* A15 Mo3Ir: DFT-LDA electronic density of states near the Fermi level (within about 0.2 eV) 1.215 states/eV per atom